First-principles data

PdCuSc₃ (space group P2/m) was studied in PET-OMat-S (machine-learned potential), where its volume equals 20.5 Å³ per atom.